| Compound | System | Functional | Remark | Result |
|---|---|---|---|---|
| ZnO(0001) (wurtzite, hydroxylated, 5.6 bridging OH/nm²) | surface Zn atom (bonded to 4 O, and to O of the adsorbate; 1.2 Å below the adsorbate-free surface's top heavy atom; one of 2 alike) beside intact adsorbed hexafluoroacetylacetone (enol), surface coverage 0.92 nm⁻² | HSE06 ΔSCF on r²SCAN+rVV10 geometries | its lab check passed, but had no case like this; the slab has an unscreened polarization field; the slab's own field lowers the top's lines by roughly 0.2 eV against the substrate's; its calibration, in a metal, may not carry over; a bond of the surface opens | core-level Zn 2p3/2 binding energy (from the vacuum level of the adsorbate-free surface, calibrated to one measured line) 1024.29 eV |
| bond scission in Al(CH3)3* to give Al(CH3)2* and CH3* on the RhAl(110) slab terminated by Al and Rh and precovered with rhodium at 15.8 atoms/nm² | surface cell area 1.01 nm² | RPBE//rev-vdW-DF2 | a bond is so stretched that an adsorbate may be little more than its pieces; an adsorbed state may be short-lived; it may split as it lands; only an estimate, as no saddle converged; further bonds break past the saddle | activation barrier from the adsorbed reactant 0.05 eV |